Computed values

HSE06+D3 run on rhombohedral platinum(IV) selenide [R-3m, no. 166] finished: calculated smallest direct gap = 1.22 eV, calculated band-gap energy (incl. SOC) = 0.31 eV, ρ = 9.24 g/cm³, energy relative to competing phases = 44 meV per atom; vs measured: PtSe2 (1T, P-3m1): band gap 0.62 eV (film, bilayer, scanning tunneling spectroscopy); PtSe2 (P-3m1): density 9.53 g/cm³